Calculations on SmPaC2 (space group R-3m, #166) with r2SCAN yield a density of 9.72 g/cm^3, a signed distance to the hull of all other phases (positive above) of -15 meV/atom and a density of states at the Fermi level of 0.27 per eV per atom. With r2SCAN+rVV10, we obtain for Tl9Te7 (space group C2/m, #12) a density of 8.77 g/cm^3, a signed distance to the hull of all other phases (positive above) of 25 meV/atom, a cohesion energy of 2.70 eV atom⁻¹ and a density of states at the Fermi level of 0.26 per eV per atom. With r2SCAN, we obtain for LiY2TcH6 (space group Fm-3m, #225) a density of 4.93 g/cm^3, a cohesion energy of 3.48 eV atom⁻¹ and a density of states at the Fermi level of 0.256 per eV per atom. With r2SCAN, we obtain for Ru3SnB (space group Pm-3m, #221) a density of 10.42 g/cm^3, a cohesion energy of 5.72 eV atom⁻¹ and a density of states at the Fermi level of 1.02 per eV per atom.